{"formula": "Li2TaNbSe6", "sg": "R3", "xc": "TPSS", "remark": "doubtful: it includes the strain energy of another functional's geometry", "formation energy [eV per atom]": -0.8}
{"formula": "PdAl", "sg": "Pm-3m", "case": "on the lattice of PdCu", "xc": "MACE-MPA-0 (machine-learned potential)", "longitudinal speed of sound in a polycrystal [km/s]": 5.760, "transverse speed of sound in a polycrystal [km/s]": 2.472, "elastic Debye temperature [K]": 346.6}
{"formula": "Al3GaAs4", "sg": "P-43m", "case": "+4.5% biaxial strain in the (111) plane, other dimensions held", "xc": "r²SCAN", "calculated smallest direct gap [eV]": 0.883, "expt.": "unstrained Ga0.25Al0.75As (alloy, F-43m): smallest direct gap 2.42 eV (300 K, Schottky barrier photoresponse)"}
{"formula": "alpha-Ti₂O₃", "case": "+0.5% strain applied along the [0001] axis", "xc": "MACE-MPA-0 (machine-learned potential)", "energy relative to the unstrained cell [meV/atom]": 0.114, "uniaxial stress, positive in tension [GPa]": 0.680}
{"formula": "La₂Co₃", "sg": "Cmce", "case": "+2.4% strain applied along the [001] axis", "xc": "r²SCAN+rVV10", "net magnetic moment [μB per atom]": 0.5}
{"formula": "columbite TiO₂", "case": "biaxially strained by -1% in the (001) plane", "xc": "GFN1-xTB (tight binding)", "energy relative to the unstrained cell [meV/atom]": 1.412, "mean in-plane stress, positive in tension [GPa]": -2.497}
{"formula": "ordered SnSe₁.₂₅S₀.₇₅", "sg": "Cm", "xc": "r²SCAN+D3(BJ)", "remark": "doubtful: it includes the strain energy of another functional's geometry", "formation energy [eV per atom]": -0.5}
{"formula": "Dy₂CF₂", "sg": "P3̄m1", "xc": "SevenNet-l3i5 (machine-learned potential)", "bulk modulus [GPa]": 110}
{"formula": "PtNiGe₂", "sg": "Pmc2₁", "case": "-1% strain applied along the [001] axis", "xc": "PBE", "volume [Å³ per atom]": 15}
{"formula": "Eu2Ni2Ga", "sg": "Pbam", "xc": "PBE+U", "volume [Å³ per atom]": 22}
{"formula": "YScInN₃", "sg": "I4mm", "xc": "r²SCAN", "remark": "doubtful", "mean electron effective mass [electron masses]": 0.34}
{"formula": "wurtzite MgTe", "sg": "P6₃mc", "case": "(0001) in-plane biaxial strain of +1.5%, no out-of-plane cell relaxation", "xc": "MACE-MPA-0+D3(BJ) (machine-learned potential)", "remark": "without LO-TO splitting", "highest zone-center phonon frequency [cm⁻¹]": 243}
{"formula": "NbW₂MoSe₈", "sg": "Pmm2", "case": "uniaxial strain ∥ [001]: +3%, transverse dimensions constant", "xc": "PBE+D3(BJ)", "mean distance to the nearest neighbour [Å]": 2.548, "shortest distance from Se to its first shell of neighbours [Å]": 2.541, "longest distance from Se to its first shell of neighbours [Å]": 2.607}
{"formula": "Na₂FBr", "sg": "R3̄m", "case": "lattice parameters set to Na₂FCl values", "xc": "PBEsol", "mean distance to the nearest neighbour [Å]": 2.488, "mean distance from the Br site to its 6 nearest neighbours [Å]": 2.772}
{"formula": "Zr₂PtNi", "sg": "P4/mmm", "xc": "PBE", "calculated band gap [eV]": 0.0}
{"formula": "ordered W₀.₅Mo₀.₅S₂", "sg": "Cm", "case": "biaxially strained by -3.6% in the (100) plane", "xc": "GFN1-xTB (tight binding)", "volume [Å³ per atom]": 16}